Rh$_2$B (Pnma), neutral vacant boron site, B-rich by r2SCAN meta-GGA => unrelaxed defect formation energy 1.92 eV, ΔM$_{tot}$ 0.0 Bohr magnetons
BiTa$_3$O$_9$ (P2$_1$/m), neutral vacant bismuth site, Bi-rich by r2SCAN meta-GGA => unrelaxed defect formation energy 9.20 eV, ΔM$_{tot}$ 1 Bohr magnetons
TiCr$_2$AlC$_2$ (P6$_3$/mmc), neutral vacant aluminum site, Al-rich by r2SCAN meta-GGA => unrelaxed defect formation energy 2.85 eV, ΔM$_{tot}$ 0.7 Bohr magnetons
Mo$_5$B$_2$P (I4/mcm), neutral vacant boron site, B-rich by r2SCAN meta-GGA => unrelaxed defect formation energy 1.80 eV, ΔM$_{tot}$ 0.0 Bohr magnetons